{"compound": "Sc2S3", "space_group": "Fddd", "method": "DFT (r2SCAN)", "remark": "doubtful", "effective mass of electrons [m₀]": 0.48}
{"compound": "Cu2HgSc2S5", "space_group": "Cm", "method": "DFT-PBEsol", "effective mass of electrons [m₀]": 0.43}